At the hybrid DFT (HSE06) level, Hf₂ZrVN₄ (11-20) [R3m] (7.9 Å thin film) shows a work function of 3.30 eV.

According to DFT (r2SCAN), Ba₃Zn₄Ge₂ (110) [C2/m] (12.4 Å thin film) has a nearest-neighbor distance averaged over all atoms of 2.762 Å, a film thickness t from the outermost nuclear positions of 11.33 Å and a shortest interatomic distance of 2.393 Å.

At the DFT (r2SCAN) level, Nb₂V₂C₃ (001) [C2/m] (14.9 Å thin film) shows a density of states within about 0.2 eV of the Fermi energy of 0.505 states/eV per atom.

At the AM05 level, Bi substituting for Ge in NbGe2 [P3212] (1 in 18) shows a density of states within about 0.4 eV of the Fermi energy of 0.374 states/eV per atom.

According to DFT (r2SCAN), Fe₃RuGa₂ [P1] has a density of states within about 0.4 eV of the Fermi energy of 0.501 states/eV per atom, a spin polarization ratio near the Fermi energy of -39.47 %, a largest atomic spin magnetic moment of 2.982 μ_B and a ΔE_mix vs. Cmcm Fe₂Ga and Cmcm Ru₂Ga of -8.563 meV atom⁻¹.

According to DFT (PBEsol), Pb₅SnS₆ [P2/m] has a theoretical bandgap of 0.00 eV.

At the DFT (r2SCAN) level, W₂MoCo₃ [Pmm2] shows a V/N of 13.0 A^3/atom.

At the r2SCAN-L level, substitutional hafnium on the tantalum site (Hf_Ta) (3-fold site) in Ba₅Ta₄O₁₅ [P-3m1] (site fraction 1/4) (remark: doubtful: it includes the strain energy of another functional's geometry) shows a substitution energy E_sub of 1.24 eV.

According to DFT (r2SCAN), substitutional cadmium on the silicon site (Cd_Si) in beta-silicon nitride (site fraction 1/18) has a total magnetization of the cell of 2 μ_B and a largest atomic spin magnetic moment of 0.507 μ_B.

At the WC level, ruthenium monoboride [I4₁md] shows a theoretical bandgap of 0.00 eV.

At the DFT (PBEsol) level, a neutral oxygen interstitial (Oᵢ) in silicon pyrophosphate [P2₁/c] (supercell of 40 atoms) shows a theoretical largest energy gap near the Fermi level of 4.670 eV and a theoretical HOMO-LUMO energy gap ΔE_HL of 4.670 eV.

At the DFT-LDA level, substitutional cadmium on the silicon site (Cd_Si) in hexagonal chromium disilicide (dopant: Cd, 16.7%) (remark: doubtful: the moment doesn't fit the electron count, so bands are partly filled on this k-mesh) shows a theoretical HOMO-LUMO energy gap ΔE_HL of 0.000 eV.